DFT results

Crystal; Space group; Case; Theory; Result
Ti2NAs (11-20) surface; R3m; slab thickness = 4.7 Å; PBEsol; density of states within about 0.2 eV of the Fermi level 0.498 states/eV per atom
HfTa2Nb2; R-3m; (0001) surface, 9.5 Å film; BEEF-vdW; density of states within about 0.2 eV of the Fermi level 1.448 states/eV per atom
CaLa4Y (110) surface; P4/mmm; slab thickness = 10.4 Å; r²SCAN+SOC; density of states within about 0.2 eV of the Fermi level 1.569 states/eV per atom
Y6BiSe5; C2/m; (010) surface, 18.4 Å film; PBEsol; density of states within about 0.2 eV of the Fermi level 0.460 states/eV per atom
MnP-type rhodium monoarsenide (100) surface; -; slab thickness = 5.6 Å; WC; density of states within about 0.2 eV of the Fermi level 0.846 states/eV per atom
BaIrIn2 (001) surface; Cmcm; slab thickness = 8.1 Å; HSE03+SOC; density of states within about 0.2 eV of the Fermi level 0.551 states/eV per atom
Au2GeSb (11-20) surface; R-3m; slab thickness = 4.0 Å; r2SCAN; density of states within about 0.2 eV of the Fermi level 0.390 states/eV per atom
PdNi4; I4/m; (110) surface, 12.0 Å film; HSE03; "density of states within about 0.2 eV of the Fermi level 0.276 states/eV per atom; spin polarisation near the Fermi level -16.37 %; largest spin moment on one atom 1.034 μB"